Q: What does DFT-r2SCAN give for Ti4RhPd [Cmmm]?
A: The ρ(300 K) is 20.1 micro-ohm cm.